Relaxed structures from a DFT study of interstitial F at the coincidence interface of tetragonal MoSi2(110) with O-terminated α-quartz SiO2(0001)

They can include metastable forms and reference structures, such as a clean host or a free molecule. Learned potentials proposed many of the starting structures, and made any amorphous part.

A periodic cell (FMo47O84Si129), relaxed in r2SCAN with the first 48 atoms held:
261
Lattice="13.5521 0 0 6.7438 11.755 0 -0.2335 0.089 22.9267" pbc="T T T"
Si 16.516 5.208 0.252
Si 14.206 8.975 0.281
Si 16.353 10.419 0.336
Si 7.395 2.476 0.444
Si 11.933 5.32 0.374
Si 7.378 5.059 0.493
Si 9.69 6.48 0.521
Si 7.354 10.395 0.459
Si 11.919 10.469 0.474
Mo 9.691 11.632 0.635
Si 2.939 2.711 0.666
Mo 9.672 3.852 0.741
Mo 14.16 3.919 0.703
Mo 7.372 7.801 0.739
Mo 16.52 7.82 0.676
Mo 18.681 11.581 0.721
Si 5.207 1.284 0.845
Mo 5.17 3.839 0.82
Si 14.221 6.475 0.783
Mo 11.906 7.844 0.814
Mo 14.148 11.671 0.774
Si 9.551 1.259 0.918
Si 5.196 6.381 0.853
Si 9.777 9.135 0.862
Si 18.684 9.075 0.961
Si 13.561 1.619 1.105
Si 11.735 5.017 20.385
Si 16.52 6.663 20.63
Si 7.005 3.799 20.745
Si 12.997 10.16 20.708
Si 10.858 0.272 20.845
Si 2.146 1.629 20.866
O 11.549 3.495 20.899
Si 7.978 8.313 20.953
O 2.802 5.294 21.49
O 13.618 8.91 21.526
O 2.365 0.235 21.636
O 16.378 7.924 21.607
O 7.434 2.557 21.688
O 6.739 5.064 21.739
O 11.591 6.006 21.662
O 17.234 10.795 21.851
O 12.468 11.173 21.883
O 11.331 1.356 22
O 8.478 7.139 22.009
O 7.2 9.367 21.969
O 1.94 2.75 22.056
Si 11.523 3.014 22.494
Si 4.027 0.561 2.942
Mo 1.797 1.883 2.882
Si 8.572 3.203 2.908
Si 13.046 3.306 2.927
Si 6.3 4.481 2.927
Si 10.804 4.502 2.857
Si 15.308 4.528 2.897
Mo 8.552 5.827 2.934
Si 10.818 7.13 2.94
Si 15.352 7.147 2.924
Si 8.512 8.411 2.935
Si 13.058 8.452 2.917
Si 8.548 11.035 2.89
Si 13.068 11.019 2.902
Si 17.545 11.032 2.89
Si 8.531 0.55 3.007
Mo 6.287 1.89 3.009
Mo 10.832 1.871 2.983
Si 4.045 3.228 2.964
Mo 4.032 5.829 3.008
Mo 13.071 5.84 2.959
Si 6.306 7.115 2.975
Si 17.532 8.42 3.021
Mo 6.293 9.726 3.014
Mo 10.784 9.744 3.018
Mo 15.323 9.727 3.007
Si 13.07 0.471 3.066
Si 5.182 1.242 5.186
Si 0.664 1.254 5.214
Si 9.709 1.253 5.203
Si 2.887 2.543 5.19
Si 7.429 2.548 5.221
Si 11.937 2.556 5.215
Mo 14.197 3.843 5.192
Mo 5.159 3.855 5.222
Mo 9.688 3.853 5.199
Si 7.435 5.162 5.189
Si 11.937 5.166 5.208
Si 16.445 5.167 5.228
Si 9.658 6.448 5.178
Si 5.14 6.46 5.208
Si 14.174 6.464 5.186
Mo 7.412 7.765 5.226
Mo 11.93 7.766 5.217
Mo 16.442 7.767 5.25
Si 5.155 9.081 5.243
Si 9.672 9.08 5.201
Si 14.196 9.088 5.199
Si 7.402 10.363 5.245
Si 11.924 10.378 5.225
Si 16.425 10.372 5.214
Mo 9.643 11.707 5.202
Mo 14.174 11.692 5.233
Mo 18.693 11.691 5.234
Si 4.025 0.57 7.42
Si 10.798 7.106 7.449
Si 8.559 0.604 7.462
Si 13.044 0.599 7.475
Mo 1.763 1.898 7.456
Mo 6.295 1.89 7.46
Mo 10.805 1.922 7.457
Si 4.042 3.21 7.46
Si 8.57 3.207 7.501
Si 13.057 3.195 7.53
Si 6.286 4.496 7.476
Si 10.807 4.482 7.527
Si 15.312 4.492 7.526
Mo 4.011 5.816 7.469
Mo 8.554 5.781 7.455
Mo 13.071 5.8 7.484
Si 6.278 7.111 7.493
Si 15.318 7.134 7.461
Si 8.532 8.399 7.478
Si 13.047 8.424 7.486
Mo 6.258 9.719 7.478
Mo 10.783 9.719 7.454
Mo 15.303 9.742 7.492
Si 8.502 11.016 7.479
Si 13.043 11.042 7.505
Si 17.57 11.045 7.508
Si 17.603 8.453 7.561
Si 5.115 1.25 9.639
Mo 5.136 3.845 9.616
Mo 9.578 11.65 9.629
Si 9.775 1.265 9.711
Si 14.128 1.252 9.679
Si 2.915 2.44 9.654
Si 7.368 2.569 9.728
Si 7.444 5.124 9.713
Si 9.683 6.43 9.694
Si 5.128 6.454 9.747
Si 14.164 6.462 9.722
Mo 7.399 7.7 9.662
Mo 11.934 7.743 9.671
Mo 16.431 7.835 9.73
Si 9.699 9.027 9.711
Mo 14.118 11.736 9.697
Mo 18.69 11.69 9.657
Mo 9.718 3.841 9.773
Mo 14.292 3.809 9.802
Si 12.028 5.067 9.752
Si 2.949 5.234 9.75
Si 14.174 9.143 9.775
Si 7.354 10.314 9.768
Si 11.828 10.362 9.759
Si 16.399 10.469 9.758
Mo 5.148 9.104 10.209
Mo 11.905 2.502 10.81
Si 6.733 0.537 11.927
O 10.077 3.582 11.924
Si 15.588 3.954 11.893
Si 8.948 11.443 11.906
Si 7.752 6.906 12.043
Si 12.216 7.646 12.027
Si 16.645 8.727 11.967
O 3.487 3.257 12.364
O 5.397 1.322 12.487
O 18.247 8.865 12.547
O 12.464 2.003 12.612
O 8.671 5.689 12.631
O 0.831 0.077 12.693
F 8.524 8.19 12.663
O 13.512 7.038 12.812
O 9.792 10.541 12.921
O 6.364 6.812 12.954
O 15.744 9.641 12.955
O 15.278 4.995 13.105
Si 9.425 4.368 13.187
O 11.26 8.239 13.196
O 7.596 0.195 13.257
Si 4.513 2.409 13.329
Si 13.398 1.067 13.543
Si 5.552 7.996 13.682
Si 14.315 6.079 13.844
Si 10.514 9.499 13.9
O 5.586 3.387 14.033
O 8.279 3.53 14.041
Si 15.272 10.823 13.963
O 10.606 4.828 14.222
O 3.557 1.617 14.363
O 14.443 1.94 14.446
O 6.621 8.962 14.429
O 12.46 0.183 14.527
O 11.718 10.377 14.528
O 16.579 11.545 14.531
O 4.418 7.377 14.65
O 13.216 5.282 14.701
O 15.306 7.009 14.725
Si 6.931 3.485 14.957
O 9.421 8.978 14.958
O 14.35 10.158 15.104
Si 2.25 1.77 15.322
Si 11.737 5.096 15.341
Si 7.888 8.75 15.444
Si 17.888 11.766 15.447
Si 16.683 7.069 15.588
Si 12.835 10.236 15.681
O 6.952 2.186 15.937
O 6.751 4.818 15.854
O 7.774 7.238 15.964
O 2.212 0.433 16.232
O 2.41 3.122 16.169
O 11.386 6.447 16.175
O 10.881 1.345 16.312
O 11.862 3.821 16.324
O 3.347 5.631 16.288
O 12.544 8.864 16.445
O 18.067 10.474 16.407
O 7.708 9.826 16.625
O 12.691 11.539 16.61
O 16.556 8.282 16.65
Si 7.296 5.979 16.835
Si 6.543 1.184 17.145
Si 2.692 4.398 17.11
Si 11.291 2.61 17.22
Si 11.944 7.574 17.197
Si 8.436 11.089 17.307
Si 17.319 9.477 17.447
O 8.612 5.421 17.58
O 14.828 4.878 17.718
O 6.118 6.447 17.851
O 7.908 0.829 17.952
O 9.967 3.144 17.983
O 13.199 6.988 18.018
O 5.369 1.826 18.059
O 10.711 8.095 18.117
O 12.444 2.124 18.25
O 3.747 3.942 18.238
O 9.691 10.576 18.204
O 7.267 11.759 18.174
O 16.215 10.359 18.255
O 4.893 8.791 18.395
Si 9.342 4.478 18.655
Si 14.164 5.931 18.757
Si 5.554 7.434 19.018
Si 15.326 11.521 18.967
Si 13.23 0.997 19.099
Si 4.527 2.789 19.056
Si 10.344 9.359 19.067
O 10.565 5.325 19.305
O 15.364 6.711 19.488
O 8.22 4.063 19.728
O 13.218 5.11 19.768
O 11.717 9.809 19.782
O 14.132 10.845 19.802
O 9.573 0.617 19.944
O 3.421 1.959 19.91
O 4.423 6.679 19.881
O 6.855 7.806 19.923
O 18.896 11.828 19.904
O 5.605 3.507 20.008
O 0.741 1.712 20.072
O 9.246 8.905 20.175

A periodic cell (FMo47O84Si129), relaxed in r2SCAN with the first 48 atoms held:
261
Lattice="13.5521 0 0 6.7438 11.755 0 -0.2335 0.089 22.9267" pbc="T T T"
Si 16.516 5.208 0.252
Si 14.206 8.975 0.281
Si 16.353 10.419 0.336
Si 7.395 2.476 0.444
Si 11.933 5.32 0.374
Si 7.378 5.059 0.493
Si 9.69 6.48 0.521
Si 7.354 10.395 0.459
Si 11.919 10.469 0.474
Mo 9.691 11.632 0.635
Si 2.939 2.711 0.666
Mo 9.672 3.852 0.741
Mo 14.16 3.919 0.703
Mo 7.372 7.801 0.739
Mo 16.52 7.82 0.676
Mo 18.681 11.581 0.721
Si 5.207 1.284 0.845
Mo 5.17 3.839 0.82
Si 14.221 6.475 0.783
Mo 11.906 7.844 0.814
Mo 14.148 11.671 0.774
Si 9.551 1.259 0.918
Si 5.196 6.381 0.853
Si 9.777 9.135 0.862
Si 18.684 9.075 0.961
Si 13.561 1.619 1.105
Si 11.735 5.017 20.385
Si 16.52 6.663 20.63
Si 7.005 3.799 20.745
Si 12.997 10.16 20.708
Si 10.858 0.272 20.845
Si 2.146 1.629 20.866
O 11.549 3.495 20.899
Si 7.978 8.313 20.953
O 2.802 5.294 21.49
O 13.618 8.91 21.526
O 2.365 0.235 21.636
O 16.378 7.924 21.607
O 7.434 2.557 21.688
O 6.739 5.064 21.739
O 11.591 6.006 21.662
O 17.234 10.795 21.851
O 12.468 11.173 21.883
O 11.331 1.356 22
O 8.478 7.139 22.009
O 7.2 9.367 21.969
O 1.94 2.75 22.056
Si 11.523 3.014 22.494
Si 4.027 0.567 2.945
Mo 1.797 1.889 2.884
Si 8.571 3.209 2.911
Si 13.045 3.311 2.925
Si 6.3 4.486 2.93
Si 10.802 4.507 2.858
Si 15.308 4.534 2.896
Mo 8.552 5.833 2.938
Si 10.817 7.135 2.941
Si 15.353 7.153 2.922
Si 8.512 8.416 2.937
Si 13.058 8.459 2.916
Si 8.548 11.041 2.894
Si 13.067 11.026 2.905
Si 17.546 11.039 2.889
Si 8.53 0.558 3.009
Mo 6.286 1.895 3.011
Mo 10.83 1.876 2.987
Si 4.046 3.235 2.966
Mo 4.034 5.837 3.008
Mo 13.07 5.846 2.96
Si 6.309 7.122 2.977
Si 17.533 8.427 3.022
Mo 6.293 9.732 3.016
Mo 10.783 9.749 3.02
Mo 15.323 9.735 3.006
Si 13.069 0.478 3.07
Si 0.664 1.264 5.218
Si 5.181 1.255 5.193
Si 9.709 1.265 5.208
Si 2.889 2.555 5.19
Si 7.427 2.56 5.228
Si 11.936 2.567 5.218
Mo 5.162 3.866 5.224
Mo 9.686 3.866 5.207
Mo 14.198 3.855 5.19
Si 7.436 5.172 5.195
Si 11.936 5.176 5.211
Si 16.448 5.18 5.223
Si 5.144 6.473 5.209
Si 9.657 6.459 5.18
Si 14.174 6.477 5.181
Mo 7.415 7.776 5.237
Mo 11.928 7.778 5.218
Mo 16.443 7.782 5.246
Si 5.16 9.093 5.244
Si 9.671 9.092 5.207
Si 14.196 9.102 5.197
Si 11.922 10.391 5.229
Si 16.426 10.384 5.214
Mo 9.643 11.718 5.208
Mo 14.173 11.705 5.236
Mo 18.696 11.699 5.242
Si 7.403 10.374 5.251
Si 4.019 0.588 7.43
Si 10.799 7.122 7.446
Si 8.557 0.62 7.469
Si 13.047 0.619 7.481
Mo 1.764 1.91 7.453
Mo 6.291 1.912 7.473
Mo 10.802 1.935 7.46
Si 4.041 3.229 7.469
Si 8.569 3.222 7.512
Si 13.056 3.21 7.539
Si 6.281 4.516 7.487
Si 10.807 4.494 7.534
Si 15.309 4.509 7.5
Mo 4.02 5.838 7.457
Mo 8.546 5.802 7.48
Mo 13.069 5.82 7.475
Si 6.28 7.129 7.503
Si 15.316 7.152 7.452
Si 8.537 8.415 7.495
Si 13.049 8.443 7.479
Mo 6.269 9.72 7.5
Mo 10.782 9.739 7.461
Mo 15.304 9.762 7.488
Si 8.508 11.037 7.496
Si 13.041 11.062 7.508
Si 17.574 11.062 7.511
Si 17.602 8.47 7.551
Si 5.098 1.272 9.645
Mo 5.112 3.871 9.64
Si 9.778 1.296 9.729
Si 14.124 1.308 9.698
Si 2.888 2.481 9.665
Si 7.352 2.58 9.747
Si 7.448 5.117 9.731
Si 2.919 5.259 9.691
Si 9.717 6.448 9.688
Si 14.175 6.471 9.714
Mo 7.441 7.727 9.732
Mo 11.945 7.765 9.654
Mo 16.433 7.856 9.708
Si 9.714 9.055 9.739
Mo 9.568 11.684 9.658
Mo 18.691 11.706 9.664
Mo 14.113 11.755 9.702
Mo 9.721 3.866 9.793
Mo 14.297 3.859 9.756
Si 12.038 5.077 9.76
Si 5.105 6.47 9.754
Si 14.176 9.162 9.768
Si 7.361 10.343 9.781
Si 11.828 10.386 9.765
Si 16.398 10.495 9.752
Mo 5.125 9.141 10.2
Mo 11.933 2.505 10.845
Si 6.743 0.6 11.928
O 10.03 3.683 11.94
Si 7.626 6.751 11.938
Si 16.644 8.769 11.936
Si 8.86 11.417 11.928
Si 15.573 3.874 12.006
Si 12.273 7.667 11.986
O 3.665 3.399 12.235
O 5.397 1.332 12.527
O 18.252 8.808 12.513
O 12.429 1.988 12.651
O 8.744 5.872 12.725
O 7.489 11.791 12.717
O 13.569 7.114 12.79
F 14.921 2.73 12.919
O 15.824 9.738 12.936
O 9.56 10.299 12.857
O 15.397 5.182 12.988
O 6.333 6.711 12.962
O 11.31 8.246 13.149
O 7.678 0.309 13.226
Si 9.414 4.451 13.221
Si 4.474 2.445 13.308
Si 13.277 0.958 13.603
Si 5.5 7.918 13.652
Si 14.354 6.11 13.795
Si 10.362 9.341 13.857
O 8.21 3.63 14.002
Si 15.16 10.81 13.951
O 5.525 3.349 14.144
O 3.386 1.651 14.229
O 10.59 4.832 14.279
O 18.891 11.771 14.309
O 6.577 8.862 14.396
O 13.229 5.247 14.569
O 4.362 7.321 14.612
O 9.254 8.505 14.669
O 11.315 10.304 14.725
O 14.201 1.503 14.846
O 15.251 7.018 14.794
O 14.004 10.027 14.751
O 16.305 11.408 14.89
Si 6.905 3.564 14.982
Si 2.178 1.778 15.341
Si 11.793 5.115 15.319
Si 7.838 8.73 15.415
Si 17.778 11.727 15.474
Si 16.652 7.084 15.604
Si 12.659 10.245 15.624
O 6.745 4.966 15.78
O 7.028 2.341 16.048
O 2.306 3.266 15.953
O 11.493 6.507 16.11
O 10.932 1.403 16.21
O 7.613 7.436 16.322
O 7.937 10.09 16.253
O 11.923 3.876 16.351
O 3.34 5.687 16.37
O 12.741 11.65 16.391
O 2.471 0.664 16.488
O 18.129 10.53 16.515
O 16.567 8.35 16.603
O 12.54 8.966 16.576
Si 7.267 5.985 16.918
Si 6.599 1.202 17.12
Si 2.678 4.379 17.06
Si 11.343 2.618 17.184
Si 11.992 7.589 17.208
Si 8.549 11.172 17.279
O 8.621 5.369 17.544
Si 17.356 9.471 17.473
O 14.842 4.818 17.762
O 7.953 0.745 17.893
O 10.018 3.127 17.974
O 6.091 6.254 17.997
O 13.256 6.978 17.99
O 5.438 1.733 18.119
O 3.757 3.789 18.102
O 12.484 2.066 18.196
O 10.738 8.02 18.153
O 9.713 10.492 18.18
O 7.293 11.665 18.162
O 16.256 10.305 18.333
O 4.929 8.704 18.357
Si 9.356 4.447 18.644
Si 14.185 5.911 18.757
Si 4.552 2.738 19.038
Si 15.345 11.49 18.974
Si 13.255 0.941 19.064
Si 5.564 7.372 19.051
Si 10.362 9.305 19.073
O 10.564 5.312 19.303
O 15.387 6.705 19.471
O 8.228 4.042 19.721
O 13.219 5.125 19.775
O 11.726 9.788 19.782
O 14.13 10.851 19.806
O 9.571 0.619 19.945
O 3.44 1.957 19.931
O 4.438 6.667 19.943
O 6.87 7.802 19.916
O 18.898 11.82 19.898
O 0.761 1.678 20.034
O 5.607 3.518 19.98
O 9.259 8.888 20.187

A periodic cell (FMo47O84Si129), relaxed in r2SCAN with the first 48 atoms held:
261
Lattice="13.5521 0 0 6.7438 11.755 0 -0.2335 0.089 22.9267" pbc="T T T"
Si 16.516 5.208 0.252
Si 14.206 8.975 0.281
Si 16.353 10.419 0.336
Si 7.395 2.476 0.444
Si 11.933 5.32 0.374
Si 7.378 5.059 0.493
Si 9.69 6.48 0.521
Si 7.354 10.395 0.459
Si 11.919 10.469 0.474
Mo 9.691 11.632 0.635
Si 2.939 2.711 0.666
Mo 9.672 3.852 0.741
Mo 14.16 3.919 0.703
Mo 7.372 7.801 0.739
Mo 16.52 7.82 0.676
Mo 18.681 11.581 0.721
Si 5.207 1.284 0.845
Mo 5.17 3.839 0.82
Si 14.221 6.475 0.783
Mo 11.906 7.844 0.814
Mo 14.148 11.671 0.774
Si 9.551 1.259 0.918
Si 5.196 6.381 0.853
Si 9.777 9.135 0.862
Si 18.684 9.075 0.961
Si 13.561 1.619 1.105
Si 11.735 5.017 20.385
Si 16.52 6.663 20.63
Si 7.005 3.799 20.745
Si 12.997 10.16 20.708
Si 10.858 0.272 20.845
Si 2.146 1.629 20.866
O 11.549 3.495 20.899
Si 7.978 8.313 20.953
O 2.802 5.294 21.49
O 13.618 8.91 21.526
O 2.365 0.235 21.636
O 16.378 7.924 21.607
O 7.434 2.557 21.688
O 6.739 5.064 21.739
O 11.591 6.006 21.662
O 17.234 10.795 21.851
O 12.468 11.173 21.883
O 11.331 1.356 22
O 8.478 7.139 22.009
O 7.2 9.367 21.969
O 1.94 2.75 22.056
Si 11.523 3.014 22.494
Si 4.031 0.561 2.943
Mo 1.801 1.883 2.882
Si 8.577 3.203 2.909
Si 13.05 3.306 2.927
Si 6.305 4.481 2.927
Si 10.809 4.501 2.854
Si 15.312 4.528 2.896
Mo 8.557 5.827 2.935
Si 10.822 7.13 2.94
Si 15.356 7.146 2.921
Si 8.516 8.411 2.936
Si 13.062 8.453 2.914
Si 8.552 11.035 2.892
Si 13.072 11.019 2.904
Si 17.551 11.032 2.889
Si 8.536 0.55 3.006
Mo 6.292 1.89 3.007
Mo 10.837 1.87 2.983
Si 4.049 3.228 2.964
Mo 4.038 5.83 3.007
Mo 13.075 5.84 2.958
Si 6.313 7.116 2.976
Si 17.538 8.42 3.02
Mo 6.298 9.726 3.014
Mo 10.788 9.744 3.018
Mo 15.328 9.727 3.003
Si 13.075 0.471 3.067
Si 5.189 1.243 5.185
Si 0.673 1.253 5.215
Si 9.718 1.252 5.206
Si 2.895 2.544 5.188
Si 7.437 2.547 5.219
Si 11.943 2.555 5.216
Mo 14.205 3.842 5.19
Mo 5.167 3.86 5.218
Mo 9.696 3.856 5.2
Si 2.901 5.167 5.224
Si 7.445 5.163 5.189
Si 11.945 5.165 5.207
Si 9.666 6.449 5.177
Si 5.151 6.461 5.209
Si 14.181 6.464 5.182
Mo 7.423 7.766 5.233
Mo 11.936 7.766 5.215
Mo 16.453 7.766 5.242
Si 5.167 9.082 5.241
Si 9.681 9.082 5.204
Si 14.204 9.088 5.195
Si 7.411 10.364 5.247
Si 11.932 10.379 5.226
Si 16.435 10.372 5.212
Mo 9.65 11.707 5.204
Mo 14.184 11.691 5.227
Mo 18.705 11.689 5.238
Si 4.04 0.573 7.43
Mo 6.297 1.897 7.439
Si 10.812 7.109 7.443
Si 15.327 7.134 7.447
Si 8.566 0.599 7.478
Si 13.056 0.602 7.474
Mo 1.775 1.897 7.456
Mo 10.814 1.923 7.46
Si 4.054 3.207 7.456
Si 8.585 3.21 7.484
Si 13.067 3.193 7.531
Si 6.295 4.5 7.475
Si 10.819 4.481 7.532
Si 15.325 4.492 7.52
Mo 4.023 5.819 7.465
Mo 8.558 5.789 7.475
Mo 13.082 5.798 7.475
Si 6.293 7.116 7.493
Si 8.551 8.405 7.491
Si 13.065 8.43 7.482
Si 17.615 8.456 7.548
Mo 6.28 9.707 7.493
Mo 10.798 9.723 7.457
Mo 15.322 9.731 7.47
Si 8.521 11.02 7.487
Si 13.06 11.043 7.499
Si 17.58 11.045 7.505
Mo 5.153 3.851 9.604
Mo 9.594 11.659 9.643
Si 5.163 1.247 9.671
Si 9.774 1.274 9.738
Si 14.144 1.251 9.679
Si 2.945 2.437 9.653
Si 7.403 2.56 9.673
Si 7.46 5.099 9.724
Si 2.96 5.233 9.743
Si 9.722 6.441 9.681
Si 5.138 6.464 9.728
Si 14.191 6.465 9.7
Mo 7.451 7.72 9.72
Mo 11.96 7.738 9.656
Mo 16.447 7.832 9.703
Si 9.741 9.043 9.738
Si 16.4 10.47 9.749
Mo 14.142 11.746 9.658
Mo 18.699 11.682 9.654
Mo 14.31 3.807 9.792
Mo 9.734 3.858 9.795
Si 12.053 5.069 9.751
Si 14.189 9.169 9.781
Si 7.373 10.328 9.774
Si 11.873 10.379 9.76
Mo 5.136 9.125 10.208
Mo 11.952 2.497 10.801
O 10.047 3.724 11.934
Si 15.622 3.935 11.878
Si 7.64 6.735 11.917
Si 16.656 8.694 11.944
Si 8.946 11.383 11.916
Si 6.875 0.848 11.968
Si 12.289 7.584 11.987
F 7.531 2.343 12.146
O 3.524 3.252 12.335
O 5.32 1.223 12.489
O 18.265 8.785 12.525
O 12.486 2 12.599
O 0.859 0.077 12.725
O 8.779 5.906 12.724
O 13.574 6.971 12.778
O 9.623 10.254 12.848
O 6.34 6.675 12.935
O 15.775 9.566 12.971
O 15.304 4.936 13.121
O 7.572 0.074 13.227
Si 9.46 4.492 13.234
O 11.321 8.144 13.159
Si 4.516 2.365 13.314
Si 13.382 1.04 13.551
Si 5.566 7.912 13.641
Si 14.367 6.045 13.847
Si 10.48 9.34 13.848
O 5.599 3.33 14.039
Si 15.216 10.731 13.958
O 8.318 3.75 14.16
O 10.697 4.888 14.217
O 3.496 1.616 14.331
O 6.707 8.859 14.293
O 12.38 0.132 14.448
O 14.376 1.894 14.523
O 11.555 10.306 14.556
O 16.494 11.435 14.63
O 15.37 6.994 14.691
O 4.475 7.35 14.676
O 13.281 5.299 14.76
O 9.396 8.627 14.799
Si 6.924 3.542 14.973
O 14.235 10.025 15.028
Si 2.233 1.823 15.331
Si 11.791 5.12 15.372
Si 7.898 8.692 15.398
Si 17.852 11.745 15.438
Si 16.714 7.09 15.593
Si 12.752 10.232 15.645
O 6.636 4.868 15.86
O 7.017 2.261 15.974
O 2.41 3.235 16.068
O 7.649 7.302 16.139
O 10.878 1.371 16.24
O 11.42 6.469 16.197
O 11.875 3.838 16.35
O 2.265 0.581 16.364
O 3.371 5.697 16.371
O 7.831 9.95 16.385
O 12.465 8.939 16.54
O 18.122 10.511 16.457
O 12.69 11.613 16.463
O 16.562 8.346 16.597
Si 7.246 5.946 16.891
Si 6.563 1.2 17.111
Si 2.699 4.425 17.11
Si 11.306 2.592 17.201
Si 11.943 7.589 17.238
Si 8.475 11.118 17.284
Si 17.345 9.487 17.449
O 8.6 5.346 17.538
O 14.828 4.875 17.729
O 7.91 0.778 17.921
O 9.995 3.109 18.001
O 6.099 6.33 17.963
O 13.227 7.017 18.024
O 5.392 1.804 18.059
O 12.468 2.054 18.197
O 3.738 3.895 18.218
O 10.699 8.041 18.181
O 9.702 10.53 18.171
O 7.26 11.646 18.191
O 16.242 10.344 18.281
O 4.908 8.743 18.366
Si 9.348 4.447 18.646
Si 14.17 5.938 18.758
Si 5.555 7.407 19.045
Si 15.333 11.506 18.966
Si 13.244 0.944 19.08
Si 4.537 2.768 19.05
Si 10.345 9.344 19.079
O 10.563 5.309 19.298
O 15.378 6.714 19.479
O 8.225 4.055 19.729
O 13.216 5.123 19.766
O 11.719 9.815 19.778
O 14.139 10.839 19.806
O 9.573 0.618 19.941
O 3.436 1.948 19.922
O 4.433 6.68 19.927
O 6.863 7.817 19.917
O 18.898 11.815 19.91
O 0.759 1.685 20.034
O 5.609 3.504 19.998
O 9.245 8.927 20.196
